hexagonal Zn2BeSeTe2 [P63mc] / HSE06 / conduction-band effective mass: 0.17 mₑ
hexagonal ZnCaOTe [P63mc] / TM / conduction-band effective mass: 0.27 mₑ
orthorhombic Al6AsSb5 [Pmm2] / rMS-RPBEl / conduction-band effective mass: 0.21 mₑ
triclinic Rb2SiSe3 [P-1] / LDA / conduction-band effective mass: 0.83 mₑ
triclinic SnZn2SiSb3P [P1] / r2SCAN / conduction-band effective mass: 0.15 mₑ
monoclinic HgTlCsS2 [P2/c] / HSE06 / conduction-band effective mass: 0.48 mₑ
Ga2Al3N5 [Imm2] / PBEsol+D3(BJ) / conduction-band effective mass: 0.25 mₑ
rhombohedral WScN3 [R3c] / PBEsol / conduction-band effective mass: 0.56 mₑ